Calculated properties

| Compound | Space group | System | Method | Remark | Electronic DOS in a window of about ±0.2 eV centered on the Fermi energy [states/eV per atom] |
|---|---|---|---|---|---|
| Hf2NiCu3Ga2(11-20) slab | P3m1, No. 156 | 4.1 Å thin film | HSEsol | - | 0.450 |
| TiTaMo2 | Cmcm | (110) surface, 10.3 Å film | rev-vdW-DF2 | - | 1.187 |
| Pd2Se3(010) slab | Pbcn, No. 60 | 13.0 Å thin film | HSE06 | - | 0.413 |
| Zr2PtSi2 | P4/mbm, No. 127 | - | LDA | - | 0.489 |
| BaZn2AsSb | P4/nmm, No. 129 | - | PBEsol | - | 0.264 |
| SrGa2Al(001) slab | Pnma, No. 62 | 11.4 Å thin film | r2SCAN+D3(BJ) | doubtful | 0.370 |
| Mg3La3Au2In(10-10) slab | P-62m, No. 189 | 19.6 Å thin film | HSE06 | - | 0.641 |
| YRu2CP(100) slab | Cmcm, No. 63 | 7.5 Å thin film | SOGGA | - | 0.717 |